the product complex of the gas-phase protolysis TiH2Br2 + H2 → TiH3Br + HBr (singlet) was studied in ωB97X-D3(BJ), where its r(Ti–Br) of the scissile bond equals 2.70 Å, its MBO of the Ti–Br bond that breaks in the reaction equals 0.40, its length of the H-H bond cleaved in the reaction equals 3.08 Å, its MBO(H–H), bond broken by the reaction equals 0.00, its r(Ti–H) for the bond made in the reaction equals 1.69 Å and its Ti-H Mayer bond order (bond formed by the reaction) equals 0.97.
the protonolysis reaction Ti(NH2)3Br(g) + NH3(g) → Ti(NH2)4(g) + HBr(g) was studied in ωB97X-D3(BJ), where its d(Ti-Br) for the reacting bond of reactant 1 equals 2.39 Å, its Ti–Br Mayer bond order in the first reactant (reacting bond) equals 0.95, its Hirshfeld charge of Ti in the first reactant equals 0.52 e, its R_H–N (reacting bond in reactant 2) equals 1.01 Å and its Mayer bond order of the reacting H-N bond in the second reactant equals 1.00.